Crystal & Symmetry & Case & Theory & Remark & Result \\
\hline
rhombohedral ordered Ba0.25Sr0.75F2 & #166 & +1% biaxial strain in the (0001) plane, other dimensions held & WC & doubtful & directional harmonic mean hole mass ⟨1/mh*⟩⁻¹ 2.916 m_0 \\
trigonal ordered GaTe0.25Se0.75 & #156 & +1.2% uniaxial strain along [11-20] & vdW-DF-cx & - & directional harmonic mean hole mass ⟨1/mh*⟩⁻¹ 0.136 m_0; E_strain 1.141 meV per atom; tension-positive uniaxial stress 0.804 GPa \\
trigonal Cu2GaO4Sc & #164 & - & DFT-PBEsol & doubtful & directional harmonic mean hole mass ⟨1/mh*⟩⁻¹ 1.333 m_0 \\
Rh2O3(II)-type In2O3 & - & - & DFT-r2SCAN & doubtful & directional harmonic mean hole mass ⟨1/mh*⟩⁻¹ 2.041 m_0 \\